| formula | case | method | remark | result |
|---|---|---|---|---|
| dissociation of CNH₂* into CNH* and H* on the Si-terminated HfSi(210) surface (lattice parameters b < c < a) | - | rev-vdW-DF2 | this method missed its lab check | Ea from the adsorbed reactant 1.16 eV |
| the aqueous cleavage of the Si-C bond of Si(OH)F2-CH3 (a cluster model of a low-k organosilicate) by HF | 3 further explicit waters, etchant at 1 mol/L, associative path | ωB97M-V/SMD//B3LYP-D4 | this method missed its lab check; the change with temperature is unreliable | largest free energy barrier at 80 °C measured from the reactants or any preceding minimum 157.2 kJ mol⁻¹; common logarithm of the transition-state theory (TST) rate per bond per second in 1 molar etchant at 80 °C -10.4 |